| Compound | Space group | System | Functional | Remark | Result |
|---|---|---|---|---|---|
| a shorted capacitor of wurtzite AlN (0001) between RhAl(110) electrodes | - | 8 cation planes thick, CsCl-type RhAl strained to fit the film, abrupt single-domain model, polarized from bottom to top, with one N moved from the film's outermost layer into the electrode at the bottom interface, one per 83 Å², neutral cell | LDA on r2SCAN+rVV10 geometries | not checked against measurements; the electrode is strained by up to 6.4%; an electrode reconstructed | energy to move that N into the electrode 2.37 eV |
| Mn solute at the (20$\bar{2}$1)[1$\bar{2}$10] symmetrical tilt grain boundary in hcp Ru | - | solute on the Ru site 1.3 Å away from the interface plane, boundary area of 0.72 nm² per solute atom | r2SCAN | this method missed its lab check | segregation energy from a substitutional site in bulk Ru (negative if bound) -0.17 eV |
| CHCNH$_2$ adsorbed on the Al/Cu-terminated (001) surface of η2-CuAl, indexed with b < c < a | - | - | rev-vdW-DF2 | - | zero-point energy change on adsorption 0.09 eV; net Bader charge on the adsorbate -1.48 e; work function change on adsorption (one adsorbate per 1.23 nm²) -0.58 eV; highest harmonic wavenumber of the adsorbate 3516 cm-1 |
| SiFI2* → SiI2* + F* on the Si-terminated Mo5Si3(110) surface | - | - | rev-vdW-DF2 | - | F-Si distance in the transition state (breaking bond) 1.91 Å; magnitude of the transition state's imaginary frequency (rigid slab) 36 cm-1; net Bader charge on the adsorbate in the transition state -0.61 e; zero-point correction to the forward barrier -0.01 eV |
| amorphous Ga2O3 | - | O atom (bonded to 3 Ga; 2.90 Å from the defect) at an O vacancy holding one H (charge -1; as H on metal; the missing O was bonded to 3 Ga; nearest metals Ga at 1.7 Å, Ga at 1.9 Å, Ga at 2.1 Å, Ga at 3.1 Å and Ga at 3.3 Å) | r2SCAN | not checked against measurements; a learned potential made the glass; metals trap two of the electrons; includes a lasting rearrangement of the glass; without the cell's charged background, about 0.2 eV higher per unit of positive charge; with the core hole its sign may differ | initial-state O 1s binding-energy shift (relative to its element's mean in the defect-free film) -0.60 eV; initial-state O 1s binding-energy shift (relative to the same atom without the defect) 0.01 eV |
| gas-phase conversion of InF$_3$ to In(SiHCl$_2$)F$_2$ via silylation by SiH$_2$Cl$_2$ with release of HF | - | - | CCSD(T)//ωB97X-D3(BJ) | not checked against measurements; its basis overbinds saddles with such heavy atoms, so the barrier is probably too low | activation enthalpy at 298 K (from separated reactants, singlet path) 89.5 kJ/mol |
| a Si vacancy near the interface of SiO2 on Si0.5Ge0.5(001) strained to Si | - | 2.2 Å into the Si0.5Ge0.5 from interface 1, at a site bonded to 2 Ge + 2 Si | HSE06 | one site in one model; this method missed its lab check | vertical level above valence band of Si0.5Ge0.5 (charge -1 to -2) 0.88 eV; relaxation energy after the vertical transition (charge -1 to -2) 0.20 eV; vertical level above valence band of Si0.5Ge0.5 (charge -2 to -1) 0.36 eV; relaxation energy after the vertical transition (charge -2 to -1) 0.32 eV; mass-weighted displacement ΔQ between the charge states (-1/-2) 4.6 amu^½ Å |
| OH-terminated α-cristobalite SiO$_2$(101) with 4.9 OH nm⁻² as single silanols | - | reaction O-La(iPrCp)2* + H2O + H2O → O-La(iPrCp)(OH)* + iPrCpH + H2O (co-reactant's ligand exchange; following O-H* + La(iPrCp)3 → O-La(iPrCp)2* + iPrCpH; the grafted La is bonded to two O and two OH of the surface), calculated in a cell of 1.63 square nanometers | rev-vdW-DF2//r2SCAN+rVV10 | r2SCAN+rVV10 missed its lab check on barriers; a higher saddle may lie on the way | activation barrier (from the adsorbed state) 1.38 eV; transition-state energy (relative to the separated reactants) -0.24 eV; reverse barrier (from the adsorbed products) 0.77 eV; overall barrier (largest rise from any state to a later one, desorption included) 1.98 eV |
| gaseous Al(dmae) | - | name: (2-dimethylaminoethoxo)aluminium | binary-encounter-Bethe (BEB) theory on G0W0 levels//ωB97X-D3(BJ) | not checked against measurements | electron-impact ionization rate coefficient (Maxwellian electrons, kT = 2 eV) 1.3e-15 m³/s; electron-impact ionization rate coefficient (Maxwellian electrons, kT = 3 eV) 7.1e-15 m³/s; electron-impact ionization rate coefficient (Maxwellian electrons, kT = 5 eV) 3.4e-14 m³/s; electron-impact ionization rate coefficient (Maxwellian electrons, kT = 10 eV) 1.5e-13 m³/s |
| a single Pb adatom on Mo(110) | - | - | r2SCAN+rVV10 | - | distance to the nearest Mo atom (at its lowest site) 2.85 Å; height above the clean surface's outermost atom (at its lowest site) 2.33 Å; Bader charge (at its lowest site) -0.05 e; magnitude of its Hirshfeld spin moment (at its lowest site) 0.00 μB |
| sinoite (Si$_2$N$_2$O) | - | boron–nitrogen complex (B$_{Si}$–N$_{O}$), charge +1, spin 1/2, about C1 symmetry, nucleus: B with 3 N at 1.47 to 1.48 Å, part of the defect, 3.42 Å from the atom with the most spin | DD-PBE0 on HSE06 geometries | - | isotropic ¹¹B hyperfine coupling a -0.02 MHz; axial ¹¹B hyperfine coupling b (A∥ = a + 2b) 0.54 MHz; quadrupole coupling eQVzz/h of ¹¹B 3.39 MHz; net spin on the atom (in its Voronoi cell) 0.000 electrons |
| the reaction SiH3N(CH3)2* → SiH2N(CH3)2* + H* on Si-terminated CoSi2(111) precovered with 3.6 N(CH3)2 per nm² | - | 1.12 nm² cell | rev-vdW-DF2 | - | Si-H distance in the transition state (breaking bond) 1.97 Å; magnitude of the transition state's imaginary frequency (rigid slab) 515 cm-1; net Bader charge on the adsorbate in the transition state -0.37 e; zero-point correction to the forward barrier -0.06 eV |
| cubic GaAs | - | oxygen–tellurium complex (O$_{As}$–Te$_{As}$), charge +1, spin 1/2, about C1 symmetry, nucleus: Te with 4 Ga at 2.67 to 2.74 Å, part of the defect, 4.58 Å from the atom with the most spin | HSE06 | this charge is never the stable one | net spin on the atom (in its Voronoi cell) 0.009 electrons; net p spin on the atom (in its PAW sphere) 0.004 electrons; net d spin on the atom (in its PAW sphere) 0.001 electrons |
| wurtzite GaN | - | iron–hydrogen complex (Fe$_{Ga}$–H$_{i}$), net magnetization 5 μB (q = +1), 4 μB (q = 0), metastable geometry for q = +1 | r2SCAN + one-dimensional multiphonon theory with HSE06 coupling | the carrier changes its orbital on the way; one vibration describes it poorly; from an extrapolated curve; other routes probably dominate; such values missed their lab check badly, and real capture can be far faster | direct multiphonon capture cross-section at 300 K (electron capture at charge +1) 1.2e-14 cm² |
| O diffusion along the Σ19 (331)[1-10] symmetric tilt grain boundary in fcc Cu | - | - | PBEsol | the same calculation in r2SCAN missed its lab check | segregation energy from its most stable site in bulk Cu (negative if bound) -1.11 eV |
| amorphous In-Ga-Zn oxide (In:Ga:Zn = 1:3:2) | - | O atom (bonded to 2 Ga and 1 Zn; 3.46 Å from the defect) at interstitial H (charge +1; as a hydroxyl; nearest metals Zn at 2.5 Å, Zn at 2.5 Å, In at 2.6 Å, In at 2.7 Å and In at 2.8 Å) | LAK on r2SCAN geometries | such values missed their lab check; a learned potential made the glass | quadrupole coupling C_Q of ¹⁷O 5.75 MHz |
| ZrSiO$_4$ | I4$_1$/amd, no. 141 | fluorine–yttrium complex (F$_{O}$–Y$_{Zr}$), charge +1, spin 1/2, about C1 symmetry, nucleus: O with 1 Si at 1.60 Å, 1 Zr at 2.21 Å and 1 Y at 2.33 Å, 2.53 Å from the atom with the most spin | DD-PBE0 on HSE06 geometries | - | isotropic ¹⁷O hyperfine coupling a -3.70 MHz; axial ¹⁷O hyperfine coupling b (A∥ = a + 2b) -9.59 MHz; quadrupole coupling eQVzz/h of ¹⁷O -3.38 MHz; net spin on the atom (in its Voronoi cell) 0.053 electrons |
| bare Pt(111) | - | surface Pt atom (bonded to 9 Pt, and to N of the adsorbate; 0.1 Å above the adsorbate-free surface's top heavy atom) beside reacted N2O (split into N2 (on Pt) and O (on Pt)), coverage 0.94 per nm² | r2SCAN+rVV10 | other products may be lower | shortest bond length Pt-Pt 2.78 Å; longest bond length Pt-Pt 2.89 Å; bond length Pt-N (to the adsorbate) 1.96 Å |
| oxidation of the Si–Si bond in the silicon cluster model SiH(SiH$_3$)$_2$-SiH$_3$ by HO$_2$⁻ in aqueous solution | - | without extra explicit H₂O, c(etchant) = 1 mol/L, stepwise oxidation route | ωB97M-V/C-PCM//B3LYP-D4 | this method missed its lab check; the change with temperature is unreliable; with so few waters the barrier may be far off | log10 of the Eyring rate per bond in s⁻¹ (80 °C, 1 mol/L of etchant) 7.7 |
| ferroelectric orthorhombic HfO$_2$ | - | lanthanum–tantalum complex (La$_{Hf}$–Ta$_{Hf}$), charge +1, spin 1/2, about C1 symmetry, nucleus: Hf with 7 O at 2.00 to 2.32 Å, 2.08 Å from the atom with the most spin | HSE06 | a lower, rearranged state exists; the electron may be partly the host's own; the isotropic part lacks core polarization | principal ¹⁷⁷Hf hyperfine value (smallest in size) -22.8 MHz; principal ¹⁷⁷Hf hyperfine value (middle in size) -24.1 MHz; principal ¹⁷⁷Hf hyperfine value (largest in size) -26.6 MHz |
| reaction Ni(CH2CHCH2)(Cp)* → Ni(CH2CHCH)(Cp)* + H* on Al/Ni-terminated NiAl(110) precovered with 12.8 Al per nm² | - | 0.94 nm² of surface per periodic cell | rev-vdW-DF2 | the surface itself rearranges | C-H distance in the transition state (breaking bond) 1.54 Å; magnitude of the transition state's imaginary frequency (rigid slab) 1155 cm-1; net Bader charge on the adsorbate in the transition state -3.56 e; zero-point correction to the forward barrier -0.16 eV |
| Cl-modified MgO(100) (O → 2 Cl, 5.7 per nm²), initially bare | - | recoil ejection of Mg from the surface, T = 0 K, cell area A = 1.41 nm², outward recoil ⊥ surface, Mg bound to 6 substrate Cl atoms, height −1.42 Å relative to the topmost atom | PBEsol on r2SCAN geometries | not checked against measurements | frozen-atom removal energy (to take neutral Mg far away with every atom frozen) 8.93 eV |
| cubic Y2O3 | Ia-3 | Hf on Y's site next to N on O's site, charge -1, spin 1/2, on the Y site with 6 O at a mean 2.28 Å, about C1 symmetry, nucleus: Hf with 1 N at 2.03 Å and 5 O at 2.09 to 2.35 Å, part of the defect, 3.58 Å from the atom with the most spin | HSE06 | hardly checked against measurements for such a metal; the isotropic part lacks core polarization | isotropic ¹⁷⁷Hf hyperfine coupling a 10.5 MHz; axial ¹⁷⁷Hf hyperfine coupling b (A∥ = a + 2b) -0.10 MHz |
| Mo(N(CH$_3$)$_2$)3(NH$_3$)(ads) → Mo(N(CH$_3$)$_2$)3(NH$_2$)(ads) + H(ads) on the Mo/N-terminated β-Mo$_2$N(001) surface | - | - | rev-vdW-DF2 | the barrier may be too low, as DFT didn't follow the whole path | N-H distance in the transition state (breaking bond) 1.31 Å; magnitude of the transition state's imaginary frequency (rigid slab) 1220 cm-1; net Bader charge on the adsorbate in the transition state -0.75 e; zero-point correction to the forward barrier -0.09 eV |
| WS$_2$ 6-layer with stacking sequence AbA/BcB/CaC/BcB/CaC/AbA | - | stacking listed bottom to top, anions in uppercase | HSE06 on r2SCAN+rVV10 geometries | not checked against measurements | mean electrostatic potential at layer 2's atoms minus layer 1's (from the bottom) -41.6 mV; mean electrostatic potential at layer 3's atoms minus layer 2's (from the bottom) -48.8 mV; mean electrostatic potential at layer 4's atoms minus layer 3's (from the bottom) 48.9 mV; mean electrostatic potential at layer 5's atoms minus layer 4's (from the bottom) -49.5 mV; mean electrostatic potential at layer 6's atoms minus layer 5's (from the bottom) -54.4 mV |
| BN | F$\bar{4}$3m, no. 216 | carbon–carbon complex (C$_{B}$–C$_{N}$), charge +1, spin 1/2, about Cs symmetry, nucleus: C with 1 C at 1.50 Å and 3 N at 1.51 to 1.52 Å, part of the defect, 1.5 Å from the atom with the most spin | DD-PBE0 on HSE06 geometries | - | isotropic ¹³C hyperfine coupling a -16.0 MHz; axial ¹³C hyperfine coupling b (A∥ = a + 2b) 0.72 MHz; net spin on the atom (in its Voronoi cell) -0.004 electrons |
| scission of the Si-N bond of SiF$_3$-NHSiF$_3$ (a Si3N4 model cluster) by OH⁻ in aqueous solution | - | with 3 extra explicit water molecules and 1 M etchant, via an associative route other than the lowest route identified | r2SCAN-D4/SMD//B3LYP-D4 | this method missed its lab check; ωB97M-V's Si-N barriers are far below those from measured etch rates | Gibbs energy barrier at 25 °C (largest rise from the reactants or any minimum reached first) 71.5 kJ/mol |
| Si–N bond cleavage in Si(NH$_2$)$_3$-NH$_2$ (silicon nitride cluster model) via acid hydrolysis with aqueous H$_3$O⁺ | - | explicit solvation by 4 further H2O, 1 mol dm⁻³ etchant, by an associative mechanism | PBE0-D3(BJ)/SMD//B3LYP-D4 | this method missed its lab check | Gibbs energy of the product complex relative to the separated reactants (25 °C) -135.4 kJ/mol |
| water-induced Ge–O bond scission in aqueous Ge(OH)$_3$-OGe(OH)$_3$ (a molecular model of GeO$_2$) | - | associative pathway in pure water, 2 extra explicit H2O | ωB97M-V/C-PCM//B3LYP-D4 | this method missed its lab check; in ωB97M-V/SMD it lies below a neighboring minimum, so is no barrier from that side | Gibbs energy of the second transition state relative to the separated reactants (2 H transfers, 25 °C) 56.2 kJ/mol; Gibbs energy of the third transition state relative to the separated reactants (Ge-O breaks and 2 H transfers, 25 °C) 63.9 kJ/mol |
| anatase (TiO$_2$) | - | chromium at the titanium position (Cr$_{Ti}$), charge +1, spin 1/2, about Cs symmetry, nucleus: O with 1 Cr at 1.78 Å and 2 Ti at 2.02 to 2.03 Å, 1.78 Å from the atom with the most spin | PBEsol on HSE06 geometries | - | isotropic ¹⁷O hyperfine coupling a 2.70 MHz; axial ¹⁷O hyperfine coupling b (A∥ = a + 2b) -6.36 MHz; quadrupole coupling eQVzz/h of ¹⁷O -1.56 MHz; net spin on the atom (in its Voronoi cell) -0.007 electrons |
| Ta | P42/mnm | Fe migration by the interstitial mechanism | r2SCAN | not checked against measurements | solution energy at the highest saddle (against bulk Fe) 3.20 eV |
| non-crystalline In–Ga–Zn oxide with [In]:[Ga]:[Zn] = 3:1:1 | - | In atom (bonded to 5 O; 2.93 Å from the defect) at interstitial H (charge -1; as a hydroxyl; nearest metals Zn at 2.6 Å, In at 2.9 Å, In at 2.9 Å, Ga at 3.0 Å and In at 3.1 Å) | r2SCAN | not checked against measurements; a learned potential made the glass; it may ionize in a larger cell; metals trap two of the electrons, and in HSE06 such forms are almost never as stable as charge +1; without the cell's charged background, about 0.2 eV higher per unit of positive charge; with the core hole its sign may differ | initial-state In 1s binding-energy shift (relative to its element's mean in the defect-free film) -0.03 eV; initial-state In 1s binding-energy shift (relative to the same atom without the defect) -0.19 eV |